First-principles data

- CaCoAgP in P4/nmm: DFT (r2SCAN) unsigned quadrupole coupling constant (QCC) of Co 15.2 MHz, frequency of the uppermost Co NQR line 3.26 MHz, electric field gradient Vzz at Ag 12.0 ×10²¹ V/m², ηQ(Ag) 0.00, electric field gradient Vzz at P 0.13 ×10²¹ V/m², ηQ(P) 0.00
- AlNbTiC in P-6m2, no. 187: DFT (r2SCAN) volume per atom 14 A^3/atom
- Sn4TiO10 in P-1, no. 2: DFT (r2SCAN) hole effective mass at 12° from the a axis 1.5 m₀, mh* (25° from b) 1.6 m₀, mh* at 9° from [01−1] 2.3 m₀
- PaIrAl in P-62m: DFT (r2SCAN) interband ε2 at 0.5 eV 53, interband ε2 at 0.75 eV 42, interband ε2 at 1 eV 30, interband ε2 at 1.25 eV 31, interband ε2 at 1.5 eV 25, interband ε2 at 2 eV 23
- DyTaO4 in P2/c: DFT (r2SCAN) energy spacing of the two uppermost valence bands 0.10 eV
- GaIn2Co2 in Immm, no. 71: DFT (r2SCAN) avg. Im ε_inter for λ from 800 to 2500 nm 18
- BiSr2SbSe5 in Cmc2_1, no. 36: r2SCAN+rVV10 computed Eg (direct) 0.32 eV, computed E_gap with SO coupling 0.00 eV
- MnLaBa2Te5 in Cmc2_1, no. 36: r2SCAN+rVV10 band gap pressure coefficient -19.6 meV/GPa, computed hydrostatic deformation potential of the gap (dE_g/dlnV) 0.63 eV, computed direct band gap deformation potential ∂Eg,dir/∂ln V 0.63 eV, d ln μ/d ln V of the magnetic moment μ 0.15, hydrostatic bulk modulus 32.0 GPa